1. orthorhombic Ca3Cu5Ga6 (Pmmn, No. 59): r²SCAN orbital-resolved DOS at EF for Ca 3d (eV⁻¹ per Ca atom) 0.36, orbital-resolved DOS at EF for Cu 3d (eV⁻¹ per Cu atom) 0.099, orbital-resolved DOS at EF for Ga 4s (eV⁻¹ per Ga atom) 0.051, orbital-resolved DOS at EF for Ga 4p (eV⁻¹ per Ga atom) 0.42
2. monoclinic KScP2Se7 (C2, No. 5): r2SCAN+rVV10 m*h (∥ [101]) 0.52 m₀, mh* along b 3.2 m₀, effective hole mass 19° away from the [10−1] direction 5.8 m₀